Simulation summary

Within r2SCAN shifted to the HSE06 gap, AgZn2AlO4 [No. 121] is found to have a long-wavelength limit of the optical refractive index n∞ of 1.93, a high-frequency dielectric constant of 3.72, an optical constant n at 589 nm of 2.01, a long-wavelength Δn of 0.029, a birefringence value (Δn) at λ = 589 nm of 0.019 and an E_onset (direct absorption, α = 1/μm) of 2.47 eV.

Li4PtRhO6 [No. 5] was studied in DFT-r2SCAN, where its cohesive energy per atom with spin-orbit coupling (SOC) equals 4.35 eV/atom.

Cs2Dy2NpS6 [C2/m] was studied in r2SCAN+rVV10 (remark: 4f levels left out), where its calculated bandgap energy equals 1.50 eV.

KBH4 [No. 166] was studied in DFT-r2SCAN, where its mean Bader effective charge QB of K equals 0.86 e, its mean Bader effective charge QB of B equals 1.80 e and its mean Bader effective charge QB of H equals -0.67 e.

Within r2SCAN+rVV10, Rb2PuI2Br4 [C2/m] is found to have a NN Pu–Br separation of 2.75 angstrom, a NN Pu–I separation of 2.99 angstrom and a NN Rb–Br separation of 3.54 angstrom.

Na2Nb2O5Cl2 [No. 139] was studied in DFT-r2SCAN, where its cell volume per atom equals 15.9 Å³/atom.

Within DFT-r2SCAN, Zr8C3ON4 [No. 166] is found to have a perceptual lightness L* of 81, a CIELAB a* of 2, a b* value of 48 and a C* of 48.

Mg3Ir2CuIn3 [No. 189] was studied in DFT-r2SCAN, where its bulk resistivity times mean free path along the axis where the product is largest equals 14.5 ×10⁻¹⁶ Ω m².

Within DFT-r2SCAN, YCo2B2C [No. 139] is found to have a principal component of the electric field gradient at the boron site of -1.08 ×10²¹ V/m², a boron electric field gradient (EFG) asymmetry parameter of 0.00, a magnitude of e²qQ/h at the B site of 1.06 MHz, a highest pure quadrupole resonance frequency of boron of 0.530 MHz, a principal component of the electric field gradient at the carbon site of -1.43 ×10²¹ V/m² and a carbon electric field gradient (EFG) asymmetry parameter of 0.00.

HfTiZn2In [No. 38] was studied in DFT-r2SCAN, where its electronic density of states N(EF) with SO coupling equals 0.47 per eV per atom.

CuPd2F11 [No. 72] was studied in r2SCAN+rVV10, where its d(log moment)/d(log volume) equals -0.95 and its bulk modulus equals 10.8 GPa.

Within DFT-r2SCAN, AgPdSe2 [No. 166] is found to have a real part of the dielectric constant at a wavelength of 633 nm of -16 and an absorptive part ε2 of the complex permittivity for 633 nm light of 16.